First-principles data

An O atom (neighbours Ga at 1.82 Å (which has 4 O), Ga at 1.89 Å (5 O), Zn at 2.01 Å (5 O)) in amorphous InGaZnO4 of low density (5.53 g/cm³) (defect-free, quenched sample 6) was studied in r²SCAN ΔSCF (remark: not checked against measurements; a learned potential made the glass), where its O 1s core-level shift (CLS) from the mean O binding energy in the pristine film equals -0.26 eV.
Al₀.₇₅Sc₀.₂₅N (wurtzite), La content 8.33% of cation sites (unstressed, one Al₃₂Sc₁₂La₄N₄₈ SQS, uniform polarity inversion across the flat-layer hexagonal state) was studied in r²SCAN+rVV10 (remark: this method missed its lab check; real films switch at far lower fields), where its intrinsic Ec from the steepest slope of the path (forward) equals 22.1 MV/cm and its backward intrinsic coercive field (maximum-slope estimate from the switching path) equals 22.0 MV/cm.
the reaction RhCp(CO)2* → Rh(CO)2* + (Cp)* on Rh(211) was studied in optB88-vdW//rev-vdW-DF2 (remark: this method puts whole depositions too far uphill; a bond is so stretched that an adsorbate may be little more than its pieces), where its surface reaction energy ΔE, each adsorbate in its own cell equals -0.18 eV.
Within ωB97M-V//ωB97X-D3(BJ), H⁻ formation from gaseous C₂H₅ by electron-induced ion-pair dissociation, leaving C₂H₄⁺ (parent molecule: ethyl radical) (remark: not checked against measurements) is found to have a thermochemical threshold Eth(0 K) of 11.01 eV.
The band of the Si-H stretch of SiH bonded to three Si (2 modes per cell) at the reacting site before the step N-H* + MoO2Cl2 → N-MoO2Cl* + HCl on Si(100)-(2×1) with 0.5 ML NH₂ and 0.5 ML H (one of each on every dimer, NH₂ all on one side of the row) (cell area 1.2 nm²) was studied in r²SCAN+rVV10, where its mean bond distance of the stretching bonds equals 1.498 Å and its Cartesian interatomic force constant along the bond equals 15.5 eV/Å².
Within optB88-vdW//rev-vdW-DF2, adsorbed NH on the Al/Rh-terminated (110) surface of RhAl (surface cell area 1.01 nm²) (remark: not checked against measurements; the surface itself rearranges) is found to have a mean reaction energy per adsorbate for forming the adlayer from NH₃(g) and H₂(g), at 8.9 nm⁻² of -0.17 eV, a mean reaction energy per adsorbate for forming the adlayer from NH₃(g) and H₂(g), at 9.9 nm⁻² of -0.10 eV, a mean reaction energy per adsorbate for forming the adlayer from NH₃(g) and H₂(g), at 11.9 nm⁻² of 0.10 eV and a mean reaction energy per adsorbate for forming the adlayer from NH₃(g) and H₂(g), at 12.9 nm⁻² of 0.23 eV.
Within HSE06, Al on Hf's site next to interstitial H in HfO2 in Pca21 (in its lowest form at each charge) (remark: not checked against measurements) is found to have a minimum principal component of the elastic dipole tensor for q = 0 (positive = expansive) of -9.3 eV, a P2 (q = 0), elastic dipole tensor eigenvalue with P1 ≤ P2 ≤ P3 (positive for expansion) of -3.2 eV and a highest principal component of the elastic dipole tensor, P_max (charge state 0, positive for expansion of the host) of 7.7 eV.
Within ωB97M-V//ωB97X-D3(BJ), the reactant complex of the gas-phase ligand exchange Rh(C2H4)2Cp + AlH3 → RhH(C2H4)2 + AlH2Cp (singlet) (remark: not checked against measurements) is found to have an enthalpy at 298 K with respect to the infinitely separated reactants of -69.9 kJ/mol.
BF₃ adsorbed on H-terminated 4H-SiC(0001), with one H on each top Si atom (coverage 1.02 × 10¹⁴ cm⁻², molecular state) was studied in r²SCAN+rVV10, where its total Bader charge summed over the adsorbate atoms, net of nuclear charge equals -0.03 e and its adsorption-induced vacuum level shift equals 0.07 eV.
Within r²SCAN on r²SCAN+rVV10 geometries, a surface Mo atom (bonded to 10 Mo, and to 2 Cl of the adsorbate; 0.1 Å above the adsorbate-free surface's top heavy atom) beside the adsorbed product of the step MoCl5 → MoCl4* + Cl* on bare Mo(110) slab (at a coverage of 0.89/nm²) (remark: the product may have lower forms) is found to have a ground-state q_Bader(Mo) of 0.21 e and a Mo Bader charge (core-hole state, incl. hole charge) of -0.20 e.
Within HSE06, F on O's site in amorphous In-Ga-Zn oxide (In:Ga:Zn = 4:2:3) (at an O site originally bonded to Ga at 1.88 Å, Zn at 2.05 Å, Zn at 2.06 Å, In at 2.41 Å) (remark: a learned potential made the glass; not checked against measurements; one site in one model) is found to have an O vacancy filling energy relative to ½F₂ (q = 0 empty, q = +1 filled, EF at the CBM, negative if exothermic) of -4.38 eV and an O vacancy filling energy relative to ½F₂ (q = +2 empty, q = +1 filled, EF at the CBM, negative if exothermic) of -4.82 eV.
A Zn atom (neighbours O at 1.87 and 1.90 Å; nearest metal Zn at 2.90 Å; 1.74 Å from the defect) with the most spin in its sphere at an O vacancy (charge +1; the missing O was bonded to 1 Ga and 3 Zn; nearest metals Zn at 1.7 Å, Zn at 2.0 Å, Zn at 2.6 Å, Ga at 2.7 Å and Ga at 3.4 Å) in non-crystalline In–Ga–Zn oxide with [In]:[Ga]:[Zn] = 1:3:6 was studied in r2SCAN (remark: not checked against measurements; a learned potential made the glass; the isotropic part lacks core polarization; this form is never the stable one in HSE06), where its A_iso(⁶⁷Zn) equals 497 MHz, its ⁶⁷Zn hyperfine principal value (smallest in magnitude) equals 486 MHz, its intermediate-magnitude principal value of the ⁶⁷Zn hyperfine tensor equals 488 MHz and its principal value of A(⁶⁷Zn) with the largest magnitude equals 517 MHz.
Within r2SCAN, Cu on Al's site in Mo3Al in Pm-3n is found to have a relaxation volume in a 216-site supercell of -2.3 Å3, a distance from the point-defect atom to the closest molybdenum atom of 2.74 Å and a QTAIM charge of the Cu defect atom of -0.48 e.
Within B2GP-PLYP-D3(BJ)//ωB97X-D3(BJ), gaseous MoEt⁻ (quintet, anion of: ethylmolybdenum) (remark: spin-contaminated) is found to have a septet electronic energy relative to the quintet of 0.37 eV.
Within r2SCAN, interstitial W in wurtzite GaN in P63mc (net spin 0 μB at charge +4 and 1 μB at charge +3, in a metastable form at charge +4) (remark: such values missed their lab check) is found to have a Franck–Condon energy EFC in final charge state +4, from the ground-state geometry of initial charge state +3 of 0.60 eV, a Huang–Rhys factor in charge state +4, starting from the geometry of charge state +3 of 20, a ħω_eff, charge state q = +4, along the +4/+3 configuration coordinate of 25 meV, a Franck–Condon energy EFC in final charge state +3, from the ground-state geometry of initial charge state +4 of 0.61 eV, a Huang–Rhys factor in charge state +3, starting from the geometry of charge state +4 of 22 and a ħω_eff, charge state q = +3, along the +4/+3 configuration coordinate of 22 meV.
Within rev-vdW-DF2, gaseous Ti(C5Me5)(C5H7N2)Cl2 (C5H7N2 has SMILES Cc1cc(C)[n-]n1) (from the crystal with space group P-1, 2 formula units per primitive cell) is found to have a total dipole moment of 5.56 D, a mean distance between bonded titanium and chlorine atoms of 2.277 Å, a mean distance between bonded titanium and nitrogen atoms of 2.042 Å and a mean distance between bonded titanium and carbon atoms of 2.377 Å.
non-polar orthorhombic (Pbcn) HfO2 with Ta on 12.5% of the cation sites and compensating vacancies on 3.12% of the cation sites (stress-free, one quasi-random Hf27Ta4O64 cell) was studied in LDA (remark: not checked against measurements), where its shortest axis of the pseudocubic unit cell equals 4.853 Å, its bpc (apc ≤ bpc ≤ cpc) equals 5.139 Å and its largest pseudocubic lattice parameter equals 5.649 Å.
Within r²SCAN-D4/SMD//B3LYP-D4, the aqueous cleavage of the Si-Ge bond of SiF3-GeH3 (a cluster model of SiGe) by F⁻ (3 further explicit waters, etchant at 1 mol/L, an alternative to the lowest path found, associative path) (remark: this method missed its lab check; rough, as a constrained structure stands in for a saddle; ωB97M-V's barriers for Ge and SiGe are far above those from measured etch rates) is found to have a Gibbs free energy of activation ΔG‡ at 25 °C for the greatest climb from the reactants or any previously reached minimum of 45.3 kJ/mol.
Within r²SCAN+rVV10, layered hexagonal phase of AlN with an erbium cation fraction of 4.17%, constrained to stay flat (zero external stress, random alloy modelled by one Al₄₆Er₂N₄₈ SQS) (remark: not checked against measurements) is found to have a ΔE vs. wurtzite (B4) of 220.0 meV per formula unit.
Hf₀.₅Zr₀.₅O₂ (polar orthorhombic, No. 29) doped with Sc and Ta on 3.12% and 3.12% of the cation sites respectively (unstressed, one Hf₁₅Zr₁₅ScTaO₆₄ SQS, +P to −P along the lowest unconstrained path located, 32 f.u. switched) was studied in HSE06 on r²SCAN+rVV10 geometries, where its calculated E_gap (at the transition state) equals 5.44 eV.
Within r²SCAN+rVV10, the reaction O-H* + SiH2(NEt2)2 → O-SiH2(NEt2)* + HNEt2 (first ligand exchange) on hydroxylated α-Al₂O₃(0001) surface (15.3 bridging OH nm⁻²) (1.37 nm² surface cell) is found to have a ΔZPE‡ (transition state minus adsorbed state) of -0.09 eV, a ZPE(TS) − ZPE(separated reactants) of -0.08 eV, a zero-point vibrational energy (ZPVE) correction to the adsorption energy of the reactant before it reacts of 0.01 eV and a zero-point vibrational contribution to the energy of reaction, from isolated reactants to isolated products of 0.02 eV.
the reaction C2H6* → 2 CH3* on Al/Ir-terminated IrAl(110) was studied in rev-vdW-DF2 (remark: this method missed its lab check), where its intrinsic activation energy of the surface step, from the adsorbed reactant equals 2.83 eV and its ETS relative to the gas-phase reactant equals 2.61 eV.
cyclo[CH₂CH₂CH₂CH₂CH₂CH₂CH₂CH₂]/θ-CuAl₂(001) (Al-terminated) was studied in detailed balance with unit sticking on r²SCAN+rVV10//rev-vdW-DF2 (remark: the same calculation in rev-vdW-DF2 missed its lab check on binding energies), where its log10 of the thermal desorption rate constant k_des in s⁻¹ at 200 °C equals 11.2, its log10 of the thermal desorption rate constant k_des in s⁻¹ at 300 °C equals 12.0 and its log10 of the thermal desorption rate constant k_des in s⁻¹ at 400 °C equals 12.6.
Within harmonic transition-state theory on optB88-vdW//rev-vdW-DF2, the reaction HI* + O* → OH* + I* on Si-terminated NiSi2(111) (remark: the same calculation in rev-vdW-DF2 missed its lab check on barriers; the path may rise further; only an estimate, as no saddle converged) is found to have a lg(kf/s⁻¹) at 200 °C, site-normalised, unit coverages of 11.8, a lg(kf/s⁻¹) at 300 °C, site-normalised, unit coverages of 11.9, a lg(kf/s⁻¹) at 400 °C, site-normalised, unit coverages of 12.0 and a log10 of the reverse rate constant in s⁻¹ at 300 °C, per site at unit coverages of -5.0.
Within optB88-vdW//rev-vdW-DF2, the reaction HCHO* → HCO* + H* on Cu(111) (remark: the same calculation in rev-vdW-DF2 missed its lab check) is found to have an intrinsic activation energy of the surface step, from the adsorbed reactant of 0.81 eV and an ETS relative to the gas-phase reactant of 0.52 eV.
Within DD-PBE0 on HSE06 geometries, a fluorine interstitial next to germanium replacing indium (Fᵢ–Ge_In) in bixbyite In₂O₃ (charge +1, spin 1/2, on the In site with 6 O at a mean 2.18 Å, about C1 symmetry, nucleus: F with 2 In at 2.10 to 2.14 Å and 1 O at 2.34 Å, part of the defect, 2.34 Å from the atom with the most spin) (remark: a lower, rearranged state exists) is found to have a Fermi contact hyperfine constant for ¹⁹F of 80.2 MHz, an anisotropic hf coupling A_aniso of ¹⁹F (A∥ = A_iso + 2A_aniso) of 101 MHz and an atomic spin population (Voronoi partitioning) of 0.048 electrons.
Ta(NtBu)(NEt2)3 adsorbed on TiN(111), with a full layer of NH in the places of the next N (coverage 0.68 × 10¹⁴ cm⁻², molecular state) was studied in r²SCAN+rVV10 (remark: not checked against measurements; an idealized termination), where its adsorption energy, negative when adsorption is favourable equals -1.16 eV.
Within r²SCAN+rVV10//rev-vdW-DF2, the reaction Ru(Me-amd)2(CO)2(g) → Ru(s) + 2 C2H4(g) + 4 HCN(g) + 2 CO(g) + 3 H2(g) (Me-amd: N,N'-dimethylacetamidinate) (remark: this method missed its lab check, putting depositions too far uphill) is found to have a reaction energy (electronic) of 10.79 eV, a reaction free energy ΔG(T = 200 °C, pi = 1 bar for each gas) of 2.69 eV, a reaction free energy ΔG(T = 300 °C, pi = 1 bar for each gas) of 1.27 eV and a reaction free energy ΔG(T = 400 °C, pi = 1 bar for each gas) of -0.16 eV.
interstitial O in a stack of monoclinic HfO2(010) between Pt(111) electrodes (1.9 Å from the electrode's outer plane at interface 2, 9.4×10¹³ per cm²) was studied in HSE06 (remark: one site in one model; run without spin; only its sign was checked against measurements), where its change in the barrier to electrons at the gate electrode (positive when the effective work function goes up) equals 0.23 eV.
Ti substituting for one Si atom at a depth of 0.6 Å in Si-terminated C54 TiSi₂(111) (a < b < c setting) was studied in BEEF-vdW on rescaled rev-vdW-DF2 geometries (remark: the same calculation in rev-vdW-DF2 missed its lab check on pure metals; the clean surface is partly reconstructed), where its E_sub (Ti replacing Si, solid Ti and Si as references) equals 1.29 eV and its segregation energy ΔE_seg referenced to a like site 4.4 Å beneath the surface (negative values favour this site) equals 0.49 eV.
Within r2SCAN, an O atom (bonded to 3 In at 2.00 to 2.11 Å) in non-crystalline In–Ga–Zn oxide with [In]:[Ga]:[Zn] = 2:1:1 (no defects, quench #5) (remark: such values missed their lab check; a learned potential made the glass) is found to have a NQCC C_Q for ¹⁷O of 4.74 MHz and an asymmetry parameter of the nuclear quadrupole interaction of 0.53.
Within LDA on r²SCAN+rVV10 geometries, a polar o-phase (Pca21) ZrO₂ (001) film with 6 layers of metal ions and vacuum on both sides (bulk polarization along c, both surfaces with 4 H₂O adsorbed apiece per 27 Å² cell, surface polarity assigned as cleaved) (remark: the same calculation in r2SCAN+rVV10 missed its lab check; the film left that phase as it relaxed, and what it became depends on the search; rough, as the bare film leaves this phase) is found to have a mean H₂O uptake energy per molecule, relative to the adsorbate-free film (negative if downhill) of -1.560 eV.